the gas-phase ligand exchange WCl6 + Zn(C2H5)2 → W(C2H5)Cl5 + Zn(C2H5)Cl
functional: transition-state theory with Eckart tunneling on ωB97M-V//ωB97X-D3(BJ) (ωB97X-V for some structures)
remark: not checked against measurements
log10 of the reaction probability per collision (100 °C, high-pressure limit): -14.2
log10 of the reaction probability per collision (200 °C, high-pressure limit): -12.4
log10 of the reaction probability per collision (300 °C, high-pressure limit): -11.1
log10 of the reaction probability per collision (400 °C, high-pressure limit): -10.2

non-crystalline SiO$_2$ with 4.1 surface OH groups per square nanometer, reaction [C5H13O2Si]* + Ru(PhEt)(Et-chd) → [C5H13O2Si]Ru(PhEt)* + Et-chd (Ru(PhEt)(Et-chd) = (1-ethyl-1,4-cyclohexadiene)(ethylbenzene)ruthenium) at a full inhibitor layer of trimethoxy(propyl)silane (bound by Si(nPr)(OMe)3 + H* → SiC5H13O2* + CH4O; 2.8 per nm²), surface cell area 1.45 nm², p = 10 Pa
functional: transition-state theory on optB88-vdW//r2SCAN+rVV10
remark: not checked against measurements; from a constrained structure, not a true saddle; one patch of a glass that a learned potential made; the constraint may raise the top; the slab has a lower form; the true top may be higher; with estimated vibrations
log10 of the reaction probability per collision (250 °C): -26.8